Computed values

Within B2GP-PLYP-D3(BJ)//ωB97X-D3(BJ), Cl atom elimination from MoHCl upon gas-phase electron capture to leave the MoH⁻ anion (remark: not checked against measurements; a ground state's spin is unsure; spin-contaminated) is found to have a thermochemical threshold E<sub>th</sub>(0 K) of 3.51 eV.
H atom elimination from CHFClI upon gas-phase electron capture to leave the CFClI⁻ anion was studied in CCSD(T)//ωB97X-D3(BJ) (remark: not checked against measurements), where its thermochemical threshold E<sub>th</sub>(0 K) equals 1.73 eV.